a single Sb adatom on Ir(100)
functional: r2SCAN+rVV10
distance to the nearest Ir atom (at its lowest site): 2.69 Å
height above the clean surface's outermost atom (at its lowest site): 1.89 Å
Bader charge (at its lowest site): 0.55 e
magnitude of its Hirshfeld spin moment (at its lowest site): 0.00 μB